MgLa2Al (Fm-3m) by DFT-PBEsol → volume per atom 27.8 Å3/atom
Cu3Si2 (C2/m) by DFT-PBEsol → density of electronic states g(E) within roughly 0.2 eV on either side of the Fermi level 0.262 states/eV per atom, VRH shear modulus G 48.55 GPa, E_Hill 130.6 GPa, direction-averaged Drude plasma frequency 7.757 eV, directionally averaged resistivity–mean free path product 8.690 10⁻¹⁶ Ω m², ν (Hill average) 0.344